Computed values

Task: estimate the r2SCAN on HSE06 geometries result for an O$_{\mathrm{N}}$-O$_{\mathrm{N}}$ pair in h-BN in P6$_{3}$/mmc (at the measured lattice, charge -1, spin 1/2, about C1 symmetry, nucleus: B with 1 O at 1.40 Å and 2 N at 1.46 to 1.50 Å, 2.14 Å from the atom with the most spin).
Answer: quadrupole coupling eQVzz/h of ¹¹B 3.28 MHz and net spin on the atom (in its Voronoi cell) 0.110 electrons